Calculations on TiPt2O6 in Pbcn, orthorhombic with r2SCAN+U yield an a-axis lattice thermal conductivity κ_lat at 300 K (r2SCAN+U, phonon BTE) of 15.84 W/(m K), a lattice thermal conductivity along the b axis at 300 K (BTE, r2SCAN+U) of 25.43 W/(m K), a r²SCAN+U Boltzmann transport lattice thermal conductivity κ_lat along [001] at 300 K of 31.18 W/(m K), a largest eigenvalue of κ_lat (r2SCAN+U, phonon BTE, T = 300 K) of 31.18 W/(m K), a MFP above which phonons contribute half of κL at 300 K from the Boltzmann transport equation with r²SCAN+U of 127.6 nm and a r2SCAN+U BTE mean phonon thermal conductivity at 300 K neglecting phonon-isotope scattering of 24.42 W/(m K).